An O atom (bonded to 1 In and 2 Ga; 2.57 Å from the defect) at an O vacancy holding one H (charge -1; as H on metal; the missing O was bonded to 1 In, 2 Ga and 1 Zn; nearest metals Ga at 1.8 Å, In at 2.5 Å, Ga at 2.5 Å, Zn at 2.7 Å and Zn at 2.9 Å) in amorphous InGaZnO4 of low density (5.53 g/cm³) was studied in r2SCAN (remark: not checked against measurements; a learned potential made the glass; it may ionize in a larger cell; metals trap two of the electrons, and in HSE06 such forms are almost never as stable as charge +1; includes a lasting rearrangement of the glass; without the cell's charged background, about 0.2 eV higher per unit of positive charge; with the core hole its sign may differ), where its initial-state O 1s core-level binding energy shift relative to the O average in the defect-free film equals 0.38 eV and its O 1s binding energy shift without final-state effects, relative to the same atom in the absence of the defect equals 0.13 eV.
Within r2SCAN, an O atom (bonded to 2 In and 1 Ga; 3.57 Å from the defect) at interstitial H (charge -1; as a hydroxyl; nearest metals Ga at 2.5 Å, In at 2.6 Å, Ga at 2.8 Å, In at 3.2 Å and In at 3.3 Å) in amorphous In-Ga-O with In:Ga = 1:1 (remark: not checked against measurements; a learned potential made the glass; metals trap two of the electrons, and in HSE06 such forms are almost never as stable as charge +1; without the cell's charged background, about 0.2 eV higher per unit of positive charge; with the core hole its sign may differ) is found to have an initial-state O 1s core-level binding energy shift relative to the O average in the defect-free film of -0.44 eV and an O 1s binding energy shift without final-state effects, relative to the same atom in the absence of the defect of 0.01 eV.
Within r2SCAN, an O atom (neighbours Ga at 1.85 Å (which has 4 O), In at 2.11 Å (5 O), In at 2.13 Å (6 O)) in amorphous indium gallium zinc oxide with an atomic ratio of In:Ga:Zn = 3:1:2 (defect-free, melt-quenched sample 4) (remark: not checked against measurements; a learned potential made the glass) is found to have an initial-state O 1s core-level binding energy shift relative to the O average in the defect-free film of -0.30 eV.